DFT results

When a nitrogen-for-oxygen substitution (NO) in cassiterite (SnO$_{2}$) (ground-state configuration in each charge state) is calculated with DD-r²SCAN (remark: not checked against measurements), the transition level above valence band (0/-1) is 3.23 eV, the pressure coefficient of the transition level's height above the valence band (0/-1) is 3 meV/GPa and the pressure coefficient of the transition level's depth below the conduction band (0/-1) is 51 meV/GPa.
When a complex of a tin-for-hafnium substitution and a vacant oxygen site (SnHf–VO) in m-HfO$_{2}$ (O site with Hf coordination number 3 and average bond distance 2.08 Å, supercell moment 1 μB for charge +1, 0 μB for charge 0) is calculated with HISS (remark: one charge is never the lowest (negative U); this method missed its lab check), the transition level above valence band (+1/0) is 3.40 eV and the transition level below conduction band (+1/0) is 3.18 eV.
When a vacancy of In beside a vacancy of Se in free-standing monolayer InSe is calculated with rev-vdW-DF2 (remark: such values missed their lab check), the transition level above valence band (+2/+1) is -0.82 eV, the transition level below conduction band (+2/+1) is 2.29 eV, the transition level relative to the vacuum level (+2/+1) is -6.98 eV, the transition level above valence band (+1/0) is 0.65 eV, the transition level below conduction band (+1/0) is 0.82 eV and the transition level relative to the vacuum level (+1/0) is -5.51 eV.
We ran dielectric-dependent range-separated hybrid r²SCAN on Ni on Mo's site in free-standing monolayer 2H-MoTe2 (remark: the defect holds the carrier little better than the perfect sheet does; such values missed their lab check) and found that its transition level above valence band (-1/-2) is 1.92 eV, its transition level below conduction band (-1/-2) is -0.02 eV and its transition level relative to the vacuum level (-1/-2) is -3.48 eV.
When Co on Hf's site in HfZrO4 (Pc) (net spin 2 μB at charge +1 and 3 μB at charge 0, in a metastable form at charge 0) is calculated with DFT (r2SCAN) (remark: the same atoms are lower as another defect; this method missed its lab check), the transition level above valence band (+1/0) is 0.55 eV and the transition level below conduction band (+1/0) is 3.92 eV.
We ran dielectric-dependent range-separated hybrid r²SCAN on substitutional S on the Se site in freestanding GaSe monolayer (remark: the defect holds the carrier little better than the perfect sheet does; such values missed their lab check) and found that its transition level above valence band (+1/0) is 0.17 eV, its transition level below conduction band (+1/0) is 3.57 eV, its transition level relative to the vacuum level (+1/0) is -6.63 eV, its transition level above valence band (0/-2) is 3.87 eV, its transition level below conduction band (0/-2) is -0.13 eV and its transition level relative to the vacuum level (0/-2) is -2.93 eV.
We ran G0W0@r²SCAN + r²SCAN relaxation energies on a nitrogen-for-oxygen substitution (NO) in monoclinic ZrO$_{2}$ (4e site, 3 Zr + 1 O neighbors, mean distance 2.21 Å) (remark: an unsure finite-size correction; a charge may not be stable; the host's gap may be too narrow; not converged with the cell's size; not checked against measurements) and found that its transition level above valence band (+4/+3) is 1.32 eV.
We ran DFT (r2SCAN) on an extra La atom in amorphous sp²-bonded BN (mean over cells' lowest sites) (remark: not checked against measurements; the glass is a bond-switching model; a charge between them is left out, as it didn't stay on the guest) and found that its transition level above valence band (+3/+1) is 0.21 eV.
We ran hybrid DFT (HSE06) on H on S's site in 1T-HfS2 (P-3m1) (remark: a less sure level; may be too deep; this method missed its lab check) and found that its transition level above valence band (+1/0) is 1.72 eV and its transition level below conduction band (+1/0) is 0.11 eV.
When a divacancy formed by removing two adjacent Te atoms from the same plane of a free-standing GaTe monolayer is calculated with r²SCAN+rVV10 + SOC (remark: such values missed their lab check), the transition level above valence band (+1/0) is -0.01 eV, the transition level below conduction band (+1/0) is 1.72 eV, the transition level relative to the vacuum level (+1/0) is -5.41 eV, the transition level above valence band (0/-1) is 0.92 eV, the transition level below conduction band (0/-1) is 0.80 eV and the transition level relative to the vacuum level (0/-1) is -4.49 eV.
When interstitially incorporated Fe in amorphous SiO$_{2}$ (mean of per-cell minimum-energy sites) is calculated with DD-PBE0 on r²SCAN geometries (remark: not checked against measurements; a learned potential made the glass), the transition level above valence band (+3/+2) is 0.96 eV, the transition level above valence band (+2/+1) is 5.84 eV, the transition level above valence band (+1/0) is 6.25 eV and the transition level above valence band (0/-1) is 8.82 eV.
When a nitrogen-for-fluorine substitution (NF) in CaF$_{2}$ (Fm$\bar{3}$m) is calculated with G0W0@r²SCAN + r²SCAN relaxation energies (remark: an unsure finite-size correction; the carriers may be the host's own; a charge may not be stable; the host's gap may be too narrow; not converged with the cell's size; not checked against measurements), the transition level above valence band (+3/+2) is 2.63 eV.
We ran DD-RSH-CAM on Fe on Cd's site in zinc-blende CdS (F-43m) (remark: less sure for a partly filled d or f shell; this method missed its lab check) and found that its transition level above valence band (+1/0) is 1.14 eV and its transition level below conduction band (+1/0) is 1.54 eV.
We ran r²SCAN with HSE06 band edges on an arsenic-for-oxygen substitution (AsO) in fluorite CeO$_{2}$ (remark: r2SCAN misplaces the host's 4f levels; an unsure finite-size correction; the host's gap may be too narrow; this method missed its lab check) and found that its transition level above valence band (+7/+5) is 1.24 eV, its transition level below conduction band (+7/+5) is 2.39 eV, its transition level above valence band (+5/+3) is 2.42 eV and its transition level below conduction band (+5/+3) is 1.21 eV.
We ran r²SCAN with HSE06 band edges on an arsenic-for-silicon substitution (AsSi) in ZrSiO$_{4}$ (I4$_{1}$/amd) (remark: the host's gap may be too narrow; this method missed its lab check) and found that its transition level above valence band (+1/-1) is 4.24 eV and its transition level below conduction band (+1/-1) is 2.21 eV.
We ran r²SCAN with HSE06 band edges + a hydrogenic model with r²SCAN's band mass on a silicon-for-gallium substitution (SiGa) in ZnInGaO$_{4}$ (R3m) (remark: the host's gap may be too narrow; this method missed its lab check) and found that its transition level above valence band (+1/0) is 3.00 eV and its transition level below conduction band (+1/0) is 0.03 eV.
We ran PBEsol on r²SCAN geometries on interstitially incorporated Al in amorphous HfSiO$_{4}$ (mean of per-cell minimum-energy sites) (remark: not checked against measurements; a learned potential made the glass; a charge between them is left out, as it didn't stay on the guest) and found that its transition level above valence band (+3/+1) is 2.91 eV.
We ran DFT (r2SCAN) on a phosphorus-for-oxygen substitution (PO) in alpha-Al$_{2}$O$_{3}$ (M$_{tot}$ = 0 μ_B at q = +7, M$_{tot}$ = 1 μ_B at q = +6) (remark: it has rearranged away from the named sites; one charge is never the lowest (negative U); the same atoms are lower as another defect; an unsure charge correction; this method missed its lab check) and found that its transition level above valence band (+7/+6) is 2.50 eV and its transition level below conduction band (+7/+6) is 4.65 eV.
We ran hybrid DFT (HSE06) on a complex of a nitrogen-for-oxygen substitution and a vacant oxygen site (NO–VO) in rutile GeO$_{2}$ (ground-state configuration in each charge state) (remark: its two charges lie on unlike sites or axes; not checked against measurements) and found that its transition level above valence band (+1/-1) is 3.15 eV, its pressure coefficient of the transition level's height above the valence band (+1/-1) is 2 meV/GPa and its pressure coefficient of the transition level's depth below the conduction band (+1/-1) is 50 meV/GPa.
When Na on Ga's site in zinc-blende GaP (F-43m) is calculated with hybrid DFT (HSE06) (remark: a less sure level), the transition level above valence band (0/-1) is 0.49 eV and the transition level below conduction band (0/-1) is 1.77 eV.
We ran rev-vdW-DF2 on O2 on Se's site in free-standing monolayer 1T-ZrSe2 (remark: the same atoms are lower as another defect; such values missed their lab check) and found that its transition level above valence band (+2/0) is -0.84 eV, its transition level below conduction band (+2/0) is 1.30 eV, its transition level relative to the vacuum level (+2/0) is -6.60 eV, its transition level above valence band (0/-2) is 0.28 eV, its transition level below conduction band (0/-2) is 0.18 eV and its transition level relative to the vacuum level (0/-2) is -5.48 eV.
We ran r²SCAN with HSE06 band edges on a silicon interstitial ($\mathrm{Si_{i}}$) in B$_{4}$C (Cm) (remark: a lower state may be missing; the guest may have taken a host atom's site; the host's gap may be too narrow) and found that its transition level above valence band (0/-1) is 2.21 eV, its transition level below conduction band (0/-1) is 1.58 eV, its transition level above valence band (-1/-2) is 2.83 eV and its transition level below conduction band (-1/-2) is 0.97 eV.
We ran r²SCAN+rVV10 on r²SCAN geometries on interstitially incorporated Cu in amorphous ZnSnO$_{3}$ (mean of per-cell minimum-energy sites) (remark: not checked against measurements; a learned potential made the glass) and found that its transition level above valence band (+2/+1) is 0.90 eV.
When a silver-for-gallium substitution (AgGa) in wurtzite GaN (ground-state configuration in each charge state) is calculated with DD-r²SCAN (remark: not checked against measurements), the transition level above valence band (-1/-2) is 2.16 eV, the pressure coefficient of the transition level's height above the valence band (-1/-2) is 10 meV/GPa and the pressure coefficient of the transition level's depth below the conduction band (-1/-2) is 27 meV/GPa.
We ran r²SCAN+rVV10 with HSE06 band edges + a polaron self-interaction correction on a tin-for-arsenic substitution (SnAs) in zinc-blende InAs (F$\bar{4}$3m) (remark: spin-orbit coupling matters here, and is left out; may be too deep; a charge may not be stable; this method missed its lab check) and found that its transition level above valence band (0/-1) is 0.40 eV and its transition level below conduction band (0/-1) is 0.03 eV. Experimentally, InAs (F-43m) has a defect level above the valence band of 10 meV (for Sn, acceptor, As site) and a defect level above the valence band of 0.01 eV (for Sn, acceptor).
When the Sn_W-V_Se defect pair in a free-standing 2H-WSe$_{2}$ monolayer is calculated with r²SCAN+rVV10 (remark: such values missed their lab check), the transition level above valence band (+1/0) is 0.01 eV, the transition level below conduction band (+1/0) is 1.69 eV, the transition level relative to the vacuum level (+1/0) is -5.33 eV, the transition level above valence band (0/-1) is 0.86 eV, the transition level below conduction band (0/-1) is 0.84 eV and the transition level relative to the vacuum level (0/-1) is -4.48 eV.
When a beryllium-for-carbon substitution (BeC) in 4H-SiC (P6$_{3}$mc) (quasi-cubic C site, spin moment 0 μB in charge state +4 and 1 μB in charge state +3) is calculated with DD-r²SCAN (remark: it has rearranged away from the named sites; an unsure charge correction), the transition level above valence band (+4/+3) is 0.81 eV and the transition level below conduction band (+4/+3) is 2.69 eV.
When a lithium-for-indium substitution (LiIn) in bixbyite In$_{2}$O$_{3}$ (Ia$\bar{3}$) (In site with O coordination number 6 and average bond distance 2.19 Å, supercell moment 1 μB for charge +1, 0 μB for charge 0) is calculated with DFT (r2SCAN) (remark: the same atoms are lower as another defect; this method missed its lab check), the transition level above valence band (+1/0) is 0.54 eV and the transition level below conduction band (+1/0) is 1.13 eV.
When an antimony-for-titanium substitution (SbTi) in tetragonal PbTiO$_{3}$ (P4mm) is calculated with hybrid DFT (HSE06) (remark: the host's gap is unsure; this method missed its lab check), the transition level above valence band (+1/-1) is 2.36 eV and the transition level below conduction band (+1/-1) is 0.79 eV.
We ran DD-RSH-CAM on substitutional manganese (MnSi) in Si-I (remark: less sure for a partly filled d or f shell; a charge may not be stable; this method missed its lab check) and found that its transition level above valence band (+1/0) is 0.11 eV and its transition level below conduction band (+1/0) is 0.97 eV. In the lab, Si (Fd-3m) shows a defect level above the valence band of 0.39 eV (for Mn, substitutional Mn, single donor (0/+)) and a defect level below the conduction band of 0.43 eV (for Mn, donor).
We ran r²SCAN with HSE06 band edges on an yttrium-for-beryllium substitution (YBe) in alpha-BeO (remark: less sure for a partly filled d or f shell; the host's gap may be too narrow; the carriers probably lie mostly on the host's atoms; this method missed its lab check) and found that its transition level above valence band (-1/-2) is 8.66 eV and its transition level below conduction band (-1/-2) is 0.90 eV.
We ran G0W0@r²SCAN + r²SCAN relaxation energies on a cadmium-for-tantalum substitution (CdTa) in B-Ta$_{2}$O$_{5}$ (remark: a charge may not be stable; the host's gap is unsure; the carriers probably lie mostly on the host's atoms; a doubtful quasiparticle; not converged with the cell's size; not checked against measurements) and found that its transition level above valence band (+2/+1) is 0.17 eV.